First-principles data

## La₃Pd₃Ge [Imm2, #44]
RPA on RPBE's orbitals, for r2SCAN's lowest face results
γ_RPA: 0.92 J m-2